We ran r2SCAN meta-GGA on wurtzite-type AlN with calcium substituted on 16.7% and tin on 16.7% of the cation sites (zero stress, single Al32Ca8Sn8N48 SQS, homogeneous polarization switching via the nonpolar h-BN-like phase) (remark: not checked against measurements) and found that its ΔE_sw (switching barrier) is 259.8 meV per formula unit, its energy of the switched state relative to the initial state, with the dopant sites unchanged is -12.9 meV per formula unit and its ½ΔP on switching, c-axis component is 119.8 μC cm⁻².
We ran harmonic transition-state theory on r2SCAN+rVV10//rev-vdW-DF2 on the surface reaction MoCl5(ads) + SiI3(ads) → MoCl4(ads) + SiClI3(ads) on Si-terminated Mo5Si3(110) (remark: the same calculation in rev-vdW-DF2 missed its lab check on barriers; a bond is so stretched that an adsorbate may be little more than its pieces; the saddle has no imaginary mode on a rigid slab; further bonds break past the saddle) and found that its log10(k_rev/s⁻¹) at 300 °C, per site at unit coverages is -3.6.